DFT results

## intermetallic Sc2ZnAl3 (space group P63/mmc)
PBEsol results
heat of formation: -0.47 eV/atom

## Pd5SnAs2 (space group Immm)
LDA results
remark: doubtful: it includes the strain energy of another functional's geometry
heat of formation: -0.39 eV/atom